Calculated properties

DFT (r2SCAN) run on NaAlSi3As2 (R3m) finished: atomic volume = 22.0 Å^3/atom
DFT (r2SCAN) run on rhenium boride ReB3 (P63/mmc) finished: atomic volume = 8.3 Å^3/atom